DFT results

r2SCAN meta-GGA predicts that Ta substituting for Si at the coincidence interface of Si-terminated CoSi2(111) with Ta-terminated WC-type TaN(0001) (solute at the most open of the Si sites, 0.86 nm² of interface per solute, matching 7:12 surface unit cells, rotated 10.9°, TaN at -2.2% and -2.2% strain) (remark: not checked against measurements; an idealized interface, with no sites tried inside the TaN) has an E_seg vs. substitutional solute in bulk CoSi2 (E_seg < 0: segregation favored) of 1.42 eV.
LAK on r2SCAN geometries gives a Ga atom (bonded to 4 O; 3.76 Å from the defect) at interstitial H (charge -1; as H on metal; nearest metals Ga at 1.6 Å, Zn at 2.0 Å, Ga at 3.1 Å, Zn at 3.1 Å and Zn at 3.2 Å) in a-GaZnO (Ga:Zn = 5:1) (remark: such values missed their lab check; a learned potential made the glass; usually not the lowest form at this charge; includes a lasting rearrangement of the glass) a ⁷¹Ga quadrupolar coupling constant C_Q of -29.7 MHz.
HSE06 ΔSCF on r2SCAN+rVV10 geometries gives an O atom (in C4H10AlO; bonded to C and Al, and to Zn of the surface) of the adsorbed product of the step AlMe2(OiPr) → AlMe(OiPr)* + Me* on clean wz-ZnO(10-10) surface (coverage = 0.75/nm2) (remark: not checked against measurements; the product may have lower forms) an O 1s XPS chemical shift vs. the O atom bonded to C and Al in gas-phase dimethylaluminium isopropoxide (DMAI) of 0.05 eV.
RPBE//rev-vdW-DF2 predicts that the reaction HCOOH* → HCO* + OH* on Ru(0001) precovered with 1.3 dmbd per nm² (1.59 nm² cell, dmbd: 2,3-dimethylbutadiene) (remark: an adsorbed state may be short-lived) has a reverse barrier height, E_b,rev, from products at infinite separation on the surface of 0.60 eV.
LAK on r2SCAN geometries predicts that an O atom (bonded to 2 In, 1 Ga and 1 Zn; 3.54 Å from the defect) at interstitial H (charge -1; as H on metal; nearest metals Zn at 1.7 Å, In at 1.9 Å, Zn at 2.9 Å, Zn at 3.4 Å and Ga at 3.5 Å) in In-Ga-Zn oxide (amorphous, 2:1:3 metal atomic ratio) (remark: such values missed their lab check; a learned potential made the glass; usually not the lowest form at this charge; includes a lasting rearrangement of the glass) has a ¹⁷O quadrupole coupling C_Q (eQV_zz/h) of -1.56 MHz.
HSE06+D3(BJ) predicts that H at an interstitial site near the interface between the MoS2 monolayer and its amorphous Al2O3 overlayer (depth of 1.0 Å in amorphous Al2O3 from interface 1, 1 O neighbor(s) in charge state +1, 1 S neighbor(s) in charge state -1) (remark: one site in one model; one charge is only metastable; not converged with the cell's size; its depth differs with its charge; this method missed its lab check; includes rebonding) has a ΔQ = (Σ m_i ΔR_i²)^½ between charge states +1 and -1 of 9.5 amu^½ Å.
rev-vdW-DF2//r2SCAN+rVV10 gives the etch reaction PdCl2(s) + 2 H2O(g) → Pd(OH)2(g) + 2 HCl(g) of bulk crystalline PdCl2 in Pnnm (remark: only r2SCAN+rVV10 has a lab check's verdict) an overall reaction energy per atom removed of 4.34 eV.
DFT (PBEsol) gives Zn and Ti co-doped wurtzite AlN (8.33% and 8.33% of cation sites, respectively) (biaxially strained (+1%) (0001) film, single Al40Zn4Ti4N48 SQS, coherent polarization reversal through the layered hexagonal phase) (remark: not checked against measurements) a ferroelectric switching barrier of 251.4 meV per formula unit, an energy of the switched state referenced to the as-built state, dopants staying on the same sites of 2.7 meV per formula unit and a spontaneous polarisation along c, taken as half the switched charge of 124.2 μC/cm2.
r2SCAN meta-GGA predicts that In on Hf's site next to Nb on Hf's site in monoclinic HfO2 in P21/c (net spin 1 μB at charge -1 and 2 μB at charge -2, in a metastable form at charge -1) (remark: the pair isn't bound at some charges; the host also self-traps holes; such energies were too low in their lab check) has a vertical emission energy for radiative hole capture at charge state -2 of 3.18 eV.
HSE06-D3(BJ)//r2SCAN+rVV10 gives the ligand transfer F* + B(CH3)3 → CH3* + BF(CH3)2, which hands CH3 to a top Al atom (originally bonded to 5 F) on α-AlF3 (11-20) surface (1.39 nm² slab cell) (remark: r2SCAN+rVV10 missed its lab check on barriers; a more strongly bound state lies off this path) an overall barrier including desorption (largest rise from any state to a later one) of 0.76 eV.
ωB97M-V/SMD//B3LYP-D4 predicts that H3PO4-mediated hydrolysis of the Si-O bond in the Si(C3H7)(OH)2-OSiH3 cluster (low-k film or silane monolayer model) in aqueous solution (associative pathway, 3 additional explicit waters, etchant concentration 1 mol/L) (remark: this method missed its lab check) has an electronic energy ΔE of the product complex referenced to the free reactants of -31.8 kJ mol⁻¹.
harmonic transition-state theory on RPBE//rev-vdW-DF2 gives the dissociation of adsorbed SiH3SiHSiH3 to adsorbed SiH3SiH and SiH3 on Sc/Si-terminated ScSi(010) (c < a < b setting) a log10 of the rate constant of the forward reaction in s⁻¹ at 200 °C of 7.9, a log10 of the rate constant of the forward reaction in s⁻¹ at 300 °C of 8.6, a log10 of the rate constant of the forward reaction in s⁻¹ at 400 °C of 9.1 and a log10 of the site-normalized backward rate constant in s⁻¹ at unit coverages, 300 °C of 3.9.
r2SCAN+rVV10 on rev-vdW-DF2 geometries predicts that an ordered monolayer of the phosphonic acid C11H25O3P (R-PO(OH)2 → RPO3H* + H*, R = undecyl, H* on a surface anion) on unfunctionalized AlN(10-10) (molecular coverage 3.24 nm⁻², 1 per periodic cell) (remark: this kind of calculation missed its lab check; such changes were mostly too negative; protons moved, so the layer isn't quite the equation's product) has a vacuum level shift ΔE_vac on coating, excluding band bending of 0.81 eV.
r2SCAN meta-GGA gives the titanium-oxygen pair (Ti_Mo–O_S) in 2H-molybdenum disulphide (2H polytype, at the measured lattice, charge 0, Cs symmetry, atom: the defect's O, with 1 Ti and 2 Mo as neighbours) a largest eigenvalue of the on-site force-constant matrix (all other atoms held fixed) of 16.3 eV/Å², an intermediate principal value of the onsite force-constant tensor Φ_ii (all other atoms clamped) of 12.9 eV/Å² and a smallest eigenvalue of the on-site force-constant matrix with all other atoms held fixed of 12.3 eV/Å².
collision theory for hard spheres 5 Å across predicts that the bimolecular gas-phase abstraction step GeH3 + WCl6 → GeH3Cl + WCl5 (remark: not checked against measurements; no saddle was found, and the real rate may be far lower) has a log10 k_∞ at 100 °C (upper limit, k_∞ in cm³ molecule⁻¹ s⁻¹) of -9.6, a log10 k_∞ at 200 °C (upper limit, k_∞ in cm³ molecule⁻¹ s⁻¹) of -9.5, a log10 k_∞ at 300 °C (upper limit, k_∞ in cm³ molecule⁻¹ s⁻¹) of -9.5 and a log10 k_∞ at 400 °C (upper limit, k_∞ in cm³ molecule⁻¹ s⁻¹) of -9.4.
ωB97M-V/SMD//B3LYP-D4 predicts that the second transition state in the aqueous cleavage of the Si-O bond of Si(OH)3-OPO(OH)2 (a cluster model of phosphosilicate glass) by acid hydrolysis with H3O⁺ (3 further explicit waters, etchant at 1 mol/L, associative path; at this point: H transfer) has a Si-O Wiberg bond order (bond to the leaving group) of 0.40.